First-principles data

Calculations on K$_2$Sc$_2$Se$_6$Zr [C2/m, #12] with r2SCAN + spin-orbit coupling yield a spin splitting of the valence band of 0.00 meV, a VB spin-splitting coefficient α of 0.00 eV Å, a SOC-induced conduction-band spin splitting of 0.00 meV and a conduction band spin splitting parameter α$_c$ of 0.00 eV Å.

With r2SCAN + spin-orbit coupling, we obtain for InSe$_2$Y [R3m, #160] a spin splitting of the valence band of 0.00 meV, a SOC-induced conduction-band spin splitting of 0.00 meV and a conduction band spin splitting parameter α$_c$ of 0.12 eV Å.

Calculations on Rb3AuH6 [I4/mmm] with r2SCAN + spin-orbit coupling yield a spin splitting of the valence band of 0.00 meV, a VB spin-splitting coefficient α of 0.00 eV Å, a SOC-induced conduction-band spin splitting of 0.00 meV and a conduction band spin splitting parameter α$_c$ of 0.00 eV Å.

With r2SCAN + spin-orbit coupling, we obtain for Al$_4$O$_{15}$Sr$_6$Y$_2$ [C2, #5] a spin splitting of the valence band of 0.00 meV and a SOC-induced conduction-band spin splitting of 0.00 meV.

Calculations on Ba$_2$O$_6$ScV [Fm-3m, #225] with r2SCAN + spin-orbit coupling yield a spin splitting of the valence band of 0.00 meV, a VB spin-splitting coefficient α of 0.00 eV Å, a SOC-induced conduction-band spin splitting of 0.00 meV and a conduction band spin splitting parameter α$_c$ of 0.00 eV Å.

Calculations on NaCl·2H$_2$O [P2$_1$/c, #14] with r2SCAN + spin-orbit coupling yield a spin splitting of the valence band of 0.00 meV, a VB spin-splitting coefficient α of 0.00 eV Å, a SOC-induced conduction-band spin splitting of 0.00 meV and a conduction band spin splitting parameter α$_c$ of 0.00 eV Å.

With r2SCAN + spin-orbit coupling, we obtain for Ge$_2$O$_7$Pb$_2$Rb$_2$ [P-3m1, #164] a spin splitting of the valence band of 0.00 meV, a VB spin-splitting coefficient α of 0.00 eV Å, a SOC-induced conduction-band spin splitting of 0.00 meV and a conduction band spin splitting parameter α$_c$ of 0.00 eV Å.

With r2SCAN + spin-orbit coupling, we obtain for Na$_2$Pb$_3$Se$_6$Th [C2/m, #12] a spin splitting of the valence band of 0.00 meV, a VB spin-splitting coefficient α of 0.00 eV Å, a SOC-induced conduction-band spin splitting of 0.00 meV and a conduction band spin splitting parameter α$_c$ of 0.00 eV Å.

With r2SCAN + spin-orbit coupling, we obtain for Pb$_2$Se$_3$Sr [Immm, #71] a spin splitting of the valence band of 0.00 meV, a VB spin-splitting coefficient α of 0.00 eV Å, a SOC-induced conduction-band spin splitting of 0.00 meV and a conduction band spin splitting parameter α$_c$ of 0.00 eV Å.

Calculations on C$_8$H$_{12}$N$_2$O$_2$ [P2$_1$/c, #14] with r2SCAN + spin-orbit coupling yield a spin splitting of the valence band of 0.00 meV, a VB spin-splitting coefficient α of 0.00 eV Å, a SOC-induced conduction-band spin splitting of 0.00 meV and a conduction band spin splitting parameter α$_c$ of 0.00 eV Å.

With r2SCAN + spin-orbit coupling, we obtain for C$_{15}$H$_{20}$N$_2$O$_3$ [Cc, #9] a spin splitting of the valence band of 0.00 meV and a SOC-induced conduction-band spin splitting of 0.00 meV.

With r2SCAN + spin-orbit coupling, we obtain for C8H4K2O4 [P21/c] a spin splitting of the valence band of 0.00 meV, a VB spin-splitting coefficient α of 0.00 eV Å, a SOC-induced conduction-band spin splitting of 0.00 meV and a conduction band spin splitting parameter α$_c$ of 0.00 eV Å.